* W3TeO12 (No. 1): r2SCAN theoretical density 7.16 g/cm3, E_hull (compound itself excluded from the hull) 15 meV/atom, cohesive energy (E_coh) 5.72 eV/atom
* Ti2ON (No. 166): r2SCAN theoretical density 5.39 g/cm3, E_hull (compound itself excluded from the hull) 39 meV/atom, cohesive energy (E_coh) 6.58 eV/atom, electronic DOS g(E_F) 0.41 per eV per atom
* Mo2SiC (P63/mmc): r2SCAN theoretical density 7.53 g/cm3, E_hull (compound itself excluded from the hull) 201 meV/atom, cohesive energy (E_coh) 5.98 eV/atom, electronic DOS g(E_F) 0.55 per eV per atom
* Li2PbW2TeO12 (No. 13): r2SCAN+U theoretical density 7.25 g/cm3
* Lu5Co6Ni5 (Imm2): r2SCAN theoretical density 10.99 g/cm3, E_hull (compound itself excluded from the hull) 37 meV/atom, cohesive energy (E_coh) 4.87 eV/atom, electronic DOS g(E_F) 0.69 per eV per atom
* BaSr2O3 (No. 164): r2SCAN theoretical density 5.40 g/cm3, E_hull (compound itself excluded from the hull) 20 meV/atom, cohesive energy (E_coh) 5.24 eV/atom
* Sr3W2O9 (No. 15): r2SCAN theoretical density 7.10 g/cm3, E_hull (compound itself excluded from the hull) 17 meV/atom, cohesive energy (E_coh) 6.27 eV/atom
* CsSc2Sb2 (No. 139): r2SCAN+rVV10 theoretical density 4.24 g/cm3, E_hull (compound itself excluded from the hull) 80 meV/atom, cohesive energy (E_coh) 3.84 eV/atom, electronic DOS g(E_F) 0.29 per eV per atom
* Ti2Ir2PtZn (C2/m): r2SCAN theoretical density 14.03 g/cm3, E_hull (compound itself excluded from the hull) 16 meV/atom, cohesive energy (E_coh) 6.00 eV/atom, electronic DOS g(E_F) 0.28 per eV per atom
* CaTi4Ge3O12 (R-3): r2SCAN theoretical density 4.07 g/cm3, cohesive energy (E_coh) 5.99 eV/atom
* Cu4TeSe (No. 156): r2SCAN theoretical density 7.00 g/cm3, E_hull (compound itself excluded from the hull) 45 meV/atom, cohesive energy (E_coh) 3.47 eV/atom, electronic DOS g(E_F) 0.10 per eV per atom
* Cs2CuVS4 (Fddd): r2SCAN+rVV10 theoretical density 3.69 g/cm3, E_hull (compound itself excluded from the hull) -23 meV/atom, cohesive energy (E_coh) 4.10 eV/atom